Computed values

We ran r2SCAN on SrSbF5 (Pbcm, #57) and found that its elongation of the equilibrium shape is 1.59, its flatness of the equilibrium shape is 1.03, its share of the equilibrium shape on its main form of face is 28 %, its mean surface energy of the equilibrium shape is 0.36 J/m², its formation energy of a 5 nm particle is -3.221 eV per atom and its sphericity of the equilibrium shape is 0.89.